{"formula": "ZrCuSiAs-type LaZnAsO", "sg": "P4/nmm", "case": "Cd substituting for Zn, 1 in 8", "xc": "HSE", "remark": "doubtful: it includes the strain energy of another functional's geometry", "substitution energy [eV]": 0.47}
{"formula": "Ca2VO3", "sg": "Immm", "case": "Cl substituting for O (site 1 of 2), 1 in 24", "xc": "r²SCAN", "substitution energy [eV]": 5.11}
{"formula": "Sn4Ge2S3Te3", "sg": "Pm", "case": "Te-site Bi (BiTe) (next to 6 Sn), 1 out of 6", "xc": "DFT-LDA", "remark": "doubtful: it includes the strain energy of another functional's geometry", "substitution energy [eV]": 0.91}
{"formula": "InAl3PAs3", "sg": "P3m1", "case": "P-site N (NP) (next to 3 Al and 1 In), 1 out of 6", "xc": "HSE", "remark": "doubtful: it includes the strain energy of another functional's geometry", "substitution energy [eV]": 1.25}
{"formula": "Ta2Co", "sg": "I4/mcm", "case": "Co-site Si (SiCo), 1 out of 8", "xc": "MS-B86bl", "remark": "doubtful: it includes the strain energy of another functional's geometry", "substitution energy [eV]": -0.77}
{"formula": "YSc3In3N7", "sg": "Cm", "case": "In-site Sn (SnIn) (site 2 of 3), 1 out of 9", "xc": "r²SCAN", "substitution energy [eV]": 1.37}
{"formula": "chalcopyrite copper gallium sulfide", "case": "Cu-site Sc (ScCu), 1 out of 10", "xc": "r²SCAN", "substitution energy [eV]": 0.15}
{"formula": "2H-silver aluminate", "case": "Al-site B (BAl), 1 out of 8", "xc": "SevenNet-0 (machine-learned potential)", "substitution energy [eV]": 3.73}